Calculated properties

[HSE06 on r2SCAN+rVV10 geometries] the 180° domain wall on (31-40) in wurtzite AlN, an IDB* with a kink every 3½ cells, whose step moves those kinks, at +1% biaxial strain across the polar axis (remark: not checked against measurements): wall energy = 262.8 mJ/m², barrier for the whole wall to move one step = 130.9 mJ/m²
[r2SCAN+rVV10] the 180° domain wall on (010) in polar orthorhombic (Pca21) Zr0.875Ti0.125O2, with the tetragonal pattern kept and the polar layers in register, one random arrangement of 216 sites (remark: not checked against measurements; the walls aren't all flat): wall energy = 207 mJ/m²
[r2SCAN on r2SCAN+rVV10 geometries] 180° domain wall on the (11-20) plane in wurtzite Al0.500Sc0.500N, armchair inversion domain boundary, single random configuration of 240 sites (remark: not checked against measurements): wall energy = 123 mJ/m²
[r2SCAN+rVV10] the 180° domain wall on (010) in polar orthorhombic (Pca21) HfO2, with the tetragonal pattern kept and the polar layers shifted by half a cell, strained across the polar axis by 0% along a and +1.5% along b (remark: not checked against measurements): wall energy = 370.4 mJ/m², barrier for the whole wall to move one step (with oxygen staying in its cation tetrahedron) = 67.5 mJ/m², field that removes the barrier for the whole wall to move at 0 K (with oxygen staying in its cation tetrahedron) = 4.1 MV/cm, change in polarization across the wall (with oxygen staying in its cation tetrahedron) = 103.8 μC/cm², expansion across the wall = 7 pm
[r2SCAN on r2SCAN+rVV10 geometries] 180° domain wall on the (10-10) plane in wurtzite Ga0.750Sc0.250N, IDB* boundary (zigzag), random-alloy model with 216 sites, one configuration only (remark: not checked against measurements): wall energy = 215 mJ/m²
[r2SCAN+rVV10] 180° domain wall on the (10-10) plane in wurtzite Ga0.917B0.083N, IDB* boundary (zigzag), random-alloy model with 216 sites, one configuration only (remark: not checked against measurements): wall energy = 342 mJ/m², mean barrier for the wall to move one step, held flat = 549 mJ/m²
[HSE06 on r2SCAN+rVV10 geometries] 180° domain wall on the (10-10) plane in wurtzite Al0.250Ga0.750N, IDB* boundary (zigzag), random-alloy model with 216 sites, one configuration only (remark: not checked against measurements): wall energy = 311 mJ/m², mean barrier for the wall to move one step, held flat = 568 mJ/m²
[r²SCAN] 180° domain wall on the (21-30) plane in wurtzite LiI, kinked IDB*, kink spacing 2½ cells, migrating by kink motion, +3% biaxial strain perpendicular to the polar axis (remark: not checked against measurements): wall energy = 18.6 mJ/m², barrier for the whole wall to move one step = 14.0 mJ/m², change in polarization across the wall = 39.3 μC/cm²
[HSE06 on r2SCAN+rVV10 geometries] (010)-oriented 180° domain boundary in polar orthorhombic Hf0.5Zr0.5O2, space group Pca2_1, with the tetragonal pattern reversed and the polar layers shifted by half a cell, cations ordered in planes that alternate along c, at -3% biaxial strain across the polar axis (remark: not checked against measurements): wall energy = 232.5 mJ/m², barrier for the whole wall to move one step (with oxygen staying in its cation tetrahedron) = 301.3 mJ/m²
[LDA on r2SCAN+rVV10 geometries] 180° domain wall on the (11-20) plane in wurtzite Al0.750Sc0.125Y0.125N, armchair inversion domain boundary, single random configuration of 240 sites (remark: not checked against measurements): wall energy = 235 mJ/m², mean barrier for the wall to move one step, held flat = 196 mJ/m²
[r2SCAN+rVV10] (100)-oriented 180° domain boundary in polar orthorhombic ZrO2, space group Pca2_1, with the tetragonal pattern reversed and the polar layers in register, strained across the polar axis by 0% along a and -3% along b (remark: not checked against measurements): wall energy = 152.4 mJ/m², barrier for the whole wall to move one step (with oxygen crossing the cation plane) = 33.9 mJ/m², field that removes the barrier for the whole wall to move at 0 K (with oxygen crossing the cation plane) = 3.2 MV/cm, change in polarization across the wall (with oxygen crossing the cation plane) = 126.9 μC/cm², expansion across the wall = -4 pm
[HSE06 on r2SCAN+rVV10 geometries] 180° domain wall on the (10-10) plane in wurtzite Al0.083In0.917N, IDB* boundary (zigzag), random-alloy model with 216 sites, one configuration only (remark: not checked against measurements): wall energy = 216 mJ/m², mean barrier for the wall to move one step, held flat = 415 mJ/m²
[HSE06 on r2SCAN+rVV10 geometries] 180° domain wall on the (31-40) plane in wurtzite BN, kinked IDB*, kink spacing 3½ cells, migrating by kink motion, -4% biaxial strain perpendicular to the polar axis (remark: not checked against measurements): wall energy = 1088.1 mJ/m²
[r2SCAN+rVV10] 180° domain wall on the (11-20) plane in wurtzite Al0.833Mg0.083Zr0.083N, armchair inversion domain boundary, single random configuration of 240 sites (remark: not checked against measurements): wall energy = 262 mJ/m², mean barrier for the wall to move one step, held flat = 230 mJ/m²
[LDA on r2SCAN+rVV10 geometries] the 180° domain wall on (11-20) in wurtzite GaN, the armchair inversion boundary, at -3% biaxial strain across the polar axis (remark: not checked against measurements): wall energy = 486.3 mJ/m², barrier for the whole wall to move one step = 418.5 mJ/m²
[PBEsol] the 180° domain wall on (100) in tetragonal PbTiO3 (remark: not checked against measurements): wall energy = 231.9 mJ/m², barrier for the whole wall to move one step = 192.4 mJ/m², change in polarization across the wall = 204.2 μC/cm²
[PBEsol] (110)-oriented 180° domain boundary in polar orthorhombic Hf0.75Zr0.25O2, space group Pca2_1, with the tetragonal pattern kept and the polar layers shifted by half a cell, cations ordered with one Zr in each 12-atom cell (remark: not checked against measurements): wall energy = 396.2 mJ/m², barrier for the whole wall to move one step (with oxygen staying in its cation tetrahedron) = 32.6 mJ/m², change in polarization across the wall (with oxygen staying in its cation tetrahedron) = 108.8 μC/cm²
[r2SCAN+rVV10] 180° domain wall on the (10-10) plane in wurtzite Al0.667Mg0.167Zr0.167N, IDB* boundary (zigzag), random-alloy model with 216 sites, one configuration only (remark: not checked against measurements): wall energy = 171 mJ/m², mean barrier for the wall to move one step, held flat = 307 mJ/m²
[r²SCAN] the 180° domain wall on (10-10) in R3c LiNbO3, the X wall, at +2% biaxial strain across the polar axis (remark: not checked against measurements): wall energy = 189.8 mJ/m², barrier for the whole wall to move one step = 19.2 mJ/m², change in polarization across the wall = 160.5 μC/cm²
[r2SCAN+rVV10] 180° domain wall on the (31-40) plane in wurtzite MgTe, kinked IDB*, kink spacing 3½ cells, migrating by kink motion (remark: not checked against measurements): wall energy = 81.8 mJ/m², barrier for the whole wall to move one step = 41.0 mJ/m², field that removes the barrier for the whole wall to move at 0 K = 16 MV/cm, change in polarization across the wall = 87.7 μC/cm²
[r2SCAN on r2SCAN+rVV10 geometries] the 180° domain wall on (21-30) in wurtzite Zn0.667Mg0.333O, an IDB* with a kink every 2½ cells, whose step moves those kinks, one random arrangement of 216 sites (remark: not checked against measurements): wall energy = 173 mJ/m²
[HSE06 on r2SCAN+rVV10 geometries] 180° domain wall on the (21-30) plane in wurtzite ZnO, kinked IDB*, kink spacing 2½ cells, migrating by kink motion, +3% biaxial strain perpendicular to the polar axis (remark: not checked against measurements): wall energy = 135.9 mJ/m², barrier for the whole wall to move one step = 56.9 mJ/m²
[r2SCAN+rVV10] 180° domain wall on the (11-20) plane in wurtzite Al0.250Ga0.750N, armchair inversion domain boundary, single random configuration of 240 sites (remark: not checked against measurements): wall energy = 378 mJ/m², mean barrier for the wall to move one step, held flat = 340 mJ/m²
[LDA on r2SCAN+rVV10 geometries] 180° domain wall on the (10-10) plane in wurtzite Ga0.750La0.250N, IDB* boundary (zigzag), random-alloy model with 216 sites, one configuration only (remark: not checked against measurements; the walls aren't all flat): wall energy = 98 mJ/m², mean barrier for the wall to move one step, held flat = 407 mJ/m²
[HSE06 on r2SCAN+rVV10 geometries] 180° domain wall on the (10-10) plane in wurtzite MgSe, zigzag-oriented inversion boundary, IDB* structure (remark: not checked against measurements): wall energy = 69.3 mJ/m², barrier for the whole wall to move one step = 172.9 mJ/m²
[HSE06 on r2SCAN+rVV10 geometries] 180° domain wall on the (31-40) plane in wurtzite AlP, kinked IDB*, kink spacing 3½ cells, migrating by kink motion, +3% biaxial strain perpendicular to the polar axis (remark: not checked against measurements): wall energy = 179.2 mJ/m², barrier for the whole wall to move one step = 104.3 mJ/m²
[r2SCAN+rVV10] 180° domain wall on the (11-20) plane in wurtzite ZnSe, armchair inversion domain wall, biaxial strain of -3% normal to the polar axis (remark: not checked against measurements): wall energy = 225.1 mJ/m², barrier for the whole wall to move one step = 149.5 mJ/m², field that removes the barrier for the whole wall to move at 0 K = 27 MV/cm, change in polarization across the wall = 126.1 μC/cm²
[LDA on r2SCAN+rVV10 geometries] 180° domain wall on the (11-20) plane in wurtzite Ga0.875Sc0.125N, armchair inversion domain boundary, single random configuration of 240 sites (remark: not checked against measurements): wall energy = 340 mJ/m², mean barrier for the wall to move one step, held flat = 277 mJ/m²
[r2SCAN+rVV10] 180° domain wall on the (10-10) plane in wurtzite Ga0.935Sc0.065N, IDB* boundary (zigzag), random-alloy model with 216 sites, one configuration only (remark: not checked against measurements): wall energy = 309 mJ/m², mean barrier for the wall to move one step, held flat = 529 mJ/m²
[HSE06 on r2SCAN+rVV10 geometries] (010)-oriented 180° domain boundary in polar orthorhombic Hf0.929La0.036Ta0.036O2, space group Pca2_1, wall type with switched tetragonal distortion and zero relative shift of the polar layers, equivalent locally to Pbca, one random distribution of the cations, 168 sites in the model (remark: not checked against measurements): wall energy = -35 mJ/m²
[PBEsol] the 180° domain wall on (10-10) in wurtzite InN, the zigzag inversion boundary IDB*, at +4% biaxial strain across the polar axis (remark: not checked against measurements; one structure has almost no gap): wall energy = 157.2 mJ/m², barrier for the whole wall to move one step = 213.3 mJ/m²
[HSE06 on r2SCAN+rVV10 geometries] (100)-oriented 180° domain boundary in polar orthorhombic Zr0.75Hf0.25O2, space group Pca2_1, with the tetragonal pattern reversed and the polar layers in register, cations ordered with one Hf in each 12-atom cell (remark: not checked against measurements): wall energy = 292 mJ/m², barrier for the whole wall to move one step (with oxygen crossing the cation plane) = 47.8 mJ/m²